YScAl2N4 (yttrium scandium aluminum nitride) (space group R-3m), nitrogen-site oxygen (O_N) (next to 3 Al and 3 Y), on 1 of 16 sublattice sites by MACE-MPA-0+D3(BJ) (machine-learned potential) -> substitutional energy -2.83 eV
InGa3Se2S2 (space group P3m1), sulfur-site iodine (I_S) (next to 3 In), on 1 of 8 sublattice sites by PBE+D3(BJ) -> substitutional energy 1.40 eV